compound & case & theory & remark & result \\
\hline
reaction MoO2(acac)2* → MoO2(CH3C(O)CHC(CH2)O)(acac)* + H* on Mo(321) & acac: acetylacetonate & harmonic transition-state theory on rev-vdW-DF2 & this method missed its lab check on barriers; the barrier may be far too high, as the path may not begin at the reactant's lowest pose & log10(k_f/s⁻¹) at 200 °C 7.7; log10(k_f/s⁻¹) at 300 °C 8.6; log10(k_f/s⁻¹) at 400 °C 9.3 \\
C₂H₅* dissociation to C₂H₄* and H* on Mo/Si-terminated t-MoSi₂(110) & - & harmonic transition-state theory on r²SCAN+rVV10//rev-vdW-DF2 & the same calculation in rev-vdW-DF2 missed its lab check on barriers & log10(k_f/s⁻¹) at 200 °C 7.0; log10(k_f/s⁻¹) at 300 °C 8.0; log10(k_f/s⁻¹) at 400 °C 8.7; log10 k_b (s⁻¹ per site, unit coverages) at 300 °C 5.0 \\
the reaction CH3CH2CH2* → CH3CH2CH* + H* on Si-terminated Mo5Si3(110) & - & harmonic transition-state theory on optB88-vdW//rev-vdW-DF2 & the same calculation in rev-vdW-DF2 missed its lab check on barriers; the barrier may be too low, as DFT didn't follow the whole path & log10(k_f/s⁻¹) at 200 °C 5.7; log10(k_f/s⁻¹) at 300 °C 7.0; log10(k_f/s⁻¹) at 400 °C 7.9; log10 k_b (s⁻¹ per site, unit coverages) at 300 °C 5.8 \\
Al(C₂H₅)Cl₂(a) → Al(C₂H₅)Cl(a) + Cl(a) on the Al-terminated (100) face of NiAl & - & harmonic transition-state theory on r²SCAN+rVV10//rev-vdW-DF2 & the same calculation in rev-vdW-DF2 missed its lab check on barriers & log10(k_f/s⁻¹) at 200 °C 9.9; log10(k_f/s⁻¹) at 300 °C 10.5; log10(k_f/s⁻¹) at 400 °C 10.9; log10 k_b (s⁻¹ per site, unit coverages) at 300 °C 10.3; log10 of the reaction probability per gas-surface collision at 300 °C 0.0 \\
Rh(CH₂CHCH₂)(CO)₂* + O* → Rh(CH₂CHCH₂)(CO)* + CO₂* over Rh(211) at an O precoverage of 7.5 per nm² & lateral cell area: 1.07 nm² & harmonic transition-state theory on RPBE//rev-vdW-DF2 & the layer rearranges into a higher form than its reference, and a lower one may exist; the barrier may be too low, as DFT didn't follow the whole path; DFT didn't follow the whole path; may be too fast, as any rise to the separated fragments isn't counted & log10(k_f/s⁻¹) at 200 °C, per site at unit coverages -1.0; log10(k_f/s⁻¹) at 300 °C, per site at unit coverages 1.5; log10(k_f/s⁻¹) at 400 °C, per site at unit coverages 3.2 \\
reaction Ni(EtCp)2* → Ni(cyclo[C(CHCH3)CHCHCHCH])(EtCp)* + H* on Ni/Si-terminated NiSi(111) precovered with 3.9 CH3 per nm² & lateral cell area: 1.54 nm² & harmonic transition-state theory on RPBE//rev-vdW-DF2 & may be too fast, as any rise to the separated fragments isn't counted; the reactant is unbound in this method, so this means little & log10(k_f/s⁻¹) at 200 °C 5.7; log10(k_f/s⁻¹) at 300 °C 7.1; log10(k_f/s⁻¹) at 400 °C 8.1 \\
CHCHCCHCH* → CHCHCCHC* + H* on Ir(100) & - & harmonic transition-state theory on RPBE//rev-vdW-DF2 & - & log10(k_f/s⁻¹) at 200 °C 1.3; log10(k_f/s⁻¹) at 300 °C 3.4; log10(k_f/s⁻¹) at 400 °C 4.9; log10 k_b (s⁻¹ per site, unit coverages) at 300 °C 6.5 \\
the reaction SiH3CH2CHCH2* → SiH2CH2CHCH2* + H* on Co/Si-terminated CoSi2(110) & - & harmonic transition-state theory on r²SCAN+rVV10//rev-vdW-DF2 & the same calculation in rev-vdW-DF2 missed its lab check on barriers; it probably has a faster way to split; the saddle is mainly another motion than the bond's breaking & log10(k_f/s⁻¹) at 200 °C 6.7; log10(k_f/s⁻¹) at 300 °C 7.7; log10(k_f/s⁻¹) at 400 °C 8.4; log10 k_b (s⁻¹ per site, unit coverages) at 300 °C -1.4; log10 of the reaction probability per gas-surface collision at 300 °C 0.0 \\
reaction Ru(CH2CHCHCH2)(PhEt)* → Ru(CH2CHCHCH)(PhEt)* + H* on Ru(0001) & PhEt: ethylbenzene & harmonic transition-state theory on r²SCAN+rVV10//rev-vdW-DF2 & the same calculation in rev-vdW-DF2 missed its lab check on barriers; a bond is so stretched that an adsorbate may be little more than its pieces & log10(k_f/s⁻¹) at 200 °C 9.1; log10(k_f/s⁻¹) at 300 °C 9.7; log10(k_f/s⁻¹) at 400 °C 10.1 \\
C₂H₂(a) → CHC(a) + H(a) on the Al-terminated (101̄1) face of Ni₂Al₃ & - & harmonic transition-state theory on rev-vdW-DF2 & this method missed its lab check on barriers & log10(k_f/s⁻¹) at 200 °C -2.4; log10(k_f/s⁻¹) at 300 °C 0.4; log10(k_f/s⁻¹) at 400 °C 2.4; log10 k_b (s⁻¹ per site, unit coverages) at 300 °C 4.8; log10 of the reaction probability per gas-surface collision at 300 °C 0.0 \\
the reaction Zr(Cp)* → Zr* + (Cp)* on Al-terminated D023-ZrAl3(110) & - & harmonic transition-state theory on RPBE//rev-vdW-DF2 & - & log10(k_f/s⁻¹) at 200 °C -13.9; log10(k_f/s⁻¹) at 300 °C -9.2; log10(k_f/s⁻¹) at 400 °C -5.9; log10 k_b (s⁻¹ per site, unit coverages) at 300 °C 8.3 \\
Rh(CH₂CHCH₂)(CO)₂* → Rh(CH₂CHCH)(CO)₂* + H* on Al/Rh-terminated RhAl(110) with 5.9 preadsorbed CH₃ per nm² & lateral cell area: 1.01 nm² & harmonic transition-state theory on r²SCAN+rVV10//rev-vdW-DF2 & the same calculation in rev-vdW-DF2 missed its lab check on clean surfaces' barriers; the barrier may be too high, as the path starts above the reactants' lowest state; the layer rearranges into a higher form than its reference, and a lower one may exist; may be too fast, as any rise to the separated fragments isn't counted & log10(k_f/s⁻¹) at 200 °C -7.3; log10(k_f/s⁻¹) at 300 °C -3.7; log10(k_f/s⁻¹) at 400 °C -1.2; base-10 logarithm of the reaction probability per incident gas molecule at 300 °C, if not blocked by the layer -0.8 \\
reaction TiCpCl3* → TiCl3* + (Cp)* on Si/Ti-terminated C54-TiSi2(131) (axes a < b < c) & - & harmonic transition-state theory on RPBE//rev-vdW-DF2 & it probably has a faster way to split; DFT didn't follow the whole path & log10(k_f/s⁻¹) at 200 °C 0.6; log10(k_f/s⁻¹) at 300 °C 2.8; log10(k_f/s⁻¹) at 400 °C 4.4; log10 k_b (s⁻¹ per site, unit coverages) at 300 °C -12.7; log10 of the reaction probability per gas-surface collision at 300 °C -7.6 \\
surface step Al(CH₃CH(CH₂)CH₃)3* + CuCl* → Al(CH₃CH(CH₂)CH₃)3Cl* + Cu* at θ-CuAl₂ (101), Al/Cu termination & - & harmonic transition-state theory on r²SCAN+rVV10//rev-vdW-DF2 & the same calculation in rev-vdW-DF2 missed its lab check on barriers; only an estimate, as no saddle converged & log10(k_f/s⁻¹) at 200 °C, per site at unit coverages 6.5; log10(k_f/s⁻¹) at 300 °C, per site at unit coverages 7.4; log10(k_f/s⁻¹) at 400 °C, per site at unit coverages 8.1; log10 k_b (s⁻¹ per site, unit coverages) at 300 °C 8.5 \\
bond scission step Al(CH₃)₂Cl* → Al(CH₃)₂* + Cl* on the Al/Sc-terminated (111) facet of Al₃Sc at an initial coverage of 5.2 I* per nm² & lateral cell area: 1.16 nm² & harmonic transition-state theory on rev-vdW-DF2 & this method missed its lab check on clean surfaces' barriers; the layer rearranges into a higher form than its reference, and a lower one may exist; the saddle has no imaginary mode on a rigid slab; may be too fast, as any rise to the separated fragments isn't counted & log10(k_f/s⁻¹) at 200 °C 8.0; log10(k_f/s⁻¹) at 300 °C 8.7; log10(k_f/s⁻¹) at 400 °C 9.3 \\
AlH(CH₃)I* dissociating to AlH(CH₃)* + I* on Al/Cu-terminated η2-CuAl(001) (b < c < a) & - & harmonic transition-state theory on rev-vdW-DF2 & this method missed its lab check on barriers & log10(k_f/s⁻¹) at 200 °C 10.6; log10(k_f/s⁻¹) at 300 °C 11.0; log10(k_f/s⁻¹) at 400 °C 11.3; log10 k_b (s⁻¹ per site, unit coverages) at 300 °C 9.7; log10 of the reaction probability per gas-surface collision at 300 °C 0.0 \\
Si₂H₆* → SiH₃SiH₂* + H* step on PtSi(011) with Si termination, axes b < a < c, and 5.1 F per nm² preadsorbed & lateral cell area: 1.58 nm² & harmonic transition-state theory on r²SCAN+rVV10//rev-vdW-DF2 & the same calculation in rev-vdW-DF2 missed its lab check on clean surfaces' barriers; it may split as it lands & log10(k_f/s⁻¹) at 200 °C 8.5; log10(k_f/s⁻¹) at 300 °C 9.2; log10(k_f/s⁻¹) at 400 °C 9.7 \\
reaction Hf(NH2)CpCl3* → Hf(NH2)CpCl2* + Cl* on Hf/N-terminated HfN(100) & - & harmonic transition-state theory on optB88-vdW//rev-vdW-DF2 & the same calculation in rev-vdW-DF2 missed its lab check on barriers & log10(k_f/s⁻¹) at 200 °C 7.3; log10(k_f/s⁻¹) at 300 °C 8.2; log10(k_f/s⁻¹) at 400 °C 8.8; log10 k_b (s⁻¹ per site, unit coverages) at 300 °C 2.9 \\
CH₂NCH* → CHNCH* + H* on Pt(111) & - & harmonic transition-state theory on optB88-vdW//rev-vdW-DF2 & the same calculation in rev-vdW-DF2 missed its lab check on barriers & log10(k_f/s⁻¹) at 200 °C 6.0; log10(k_f/s⁻¹) at 300 °C 7.3; log10(k_f/s⁻¹) at 400 °C 8.2; log10 k_b (s⁻¹ per site, unit coverages) at 300 °C 7.3 \\
ring-opening of surface-bound cyclo[CCCCHCH] into CCHCHCC* on the silicon/titanium-terminated (0001) facet of Ti₅Si₃ & - & harmonic transition-state theory on optB88-vdW//rev-vdW-DF2 & the same calculation in rev-vdW-DF2 missed its lab check on barriers; the program warned about an electronic state & log10(k_f/s⁻¹) at 200 °C -0.2; log10(k_f/s⁻¹) at 300 °C 2.2; log10(k_f/s⁻¹) at 400 °C 3.8; log10 of the reverse rate constant in s⁻¹ at 300 °C 8.5 \\
Al–N(CH₃)₂ bond scission in adsorbed Al(N(CH₃)₂)2(EtCp) giving Al(N(CH₃)₂)(EtCp)* + N(CH₃)₂* on RuAl(110) with mixed Al/Ru termination & - & harmonic transition-state theory on rev-vdW-DF2 & this method missed its lab check on barriers; an adsorbate's ring lies on the surface, and has nearly left its metal & log10(k_f/s⁻¹) at 200 °C 1.2; log10(k_f/s⁻¹) at 300 °C 3.4; log10(k_f/s⁻¹) at 400 °C 5.0; log10 k_b (s⁻¹ per site, unit coverages) at 300 °C 6.8 \\